Ca₂Mg₂(CN₂)N₂ in P6₃/mmc, hexagonal | HSE06 | formation energy per atom -0.84 eV atom⁻¹
V₃N in Cmc2₁, orthorhombic | r2SCAN | formation energy per atom -0.74 eV atom⁻¹
Co₃Al₂Ge in P3̄m1, trigonal | r2SCAN+rVV10 | formation energy per atom -0.38 eV atom⁻¹
Y₅RhAu₉ in Cm, monoclinic | r2SCAN | formation energy per atom -0.87 eV atom⁻¹
PtTl in P6/mmm, hexagonal | r2SCAN | formation energy per atom -0.17 eV atom⁻¹
Zn₂Si₅P₄H₄ in I4̄2d, tetragonal | r2SCANh | formation energy per atom -0.11 eV atom⁻¹
BaSnO₃ (barium metastannate) in P6₃/mmc, hexagonal | HSE06 | formation energy per atom -2.23 eV atom⁻¹
Te₂O₅ (tellurium pentoxide) in Pna2₁, orthorhombic | HSE06 | formation energy per atom -0.87 eV atom⁻¹
InAs (indium monoarsenide) in R3m, rhombohedral | r2SCAN+rVV10 | formation energy per atom -0.35 eV atom⁻¹ [measured: InAs (F-43m): formation enthalpy = -58.6 kJ/mol (298 K)]
Ba₄In₂Te₂Se₅ in P4/mbm, tetragonal | r2SCAN+rVV10 | formation energy per atom -1.73 eV atom⁻¹
ReB2S4 in P-1 | r2SCAN+rVV10 | formation energy per atom -0.53 eV atom⁻¹
CsAlO2 in Fd-3m | r2SCANh | formation energy per atom -2.79 eV atom⁻¹